Computed values

In3GaP3As (space group Cm) by HSE -> calculated E_g 1.11 eV
hexagonal Ag2Pt3Sr (space group P6/mmm) by OFR2 -> calculated E_g 0.00 eV
β-disodium disulfide, ε_biax = +3% in the (0001) plane, all other strains zero by GW (G0W0 from PBE) -> calculated E_g 3.04 eV
hexagonal Ga2Sb (space group P6_3/mmc), +1.2% [0001] uniaxial strain by r²SCAN -> calculated E_g 0.00 eV
monoclinic BiRb2SbO4 (space group C2), +3% axial strain along [100] at fixed cross-section by HSE -> calculated E_g 3.01 eV
Ag2TiInO4 (space group C2/m), on the lattice of Ag2CrInO4 by PBEsol+DMFT -> calculated E_g 0.00 eV
InGaAl4N3P3 (space group Cm), -3% uniaxial strain along [100] by r2SCAN-L -> calculated E_g 0.75 eV
orthorhombic AlGaIn3As5 (space group Imm2) by HSE -> calculated E_g 0.88 eV
orthorhombic AgRbCs2F4 (space group Immm) by PBEsol0 -> calculated E_g 4.72 eV
NiLi (space group Pm-3m) by HSE12s+SOC -> calculated E_g 0.00 eV
cubic AuMg2As (space group Fm-3m) by r²SCAN -> calculated E_g 0.00 eV
HfTiS4 (space group P-3m1), +3.6% biaxial strain in the (0001) plane, other dimensions held by HSE06+D3(BJ) -> calculated E_g 1.18 eV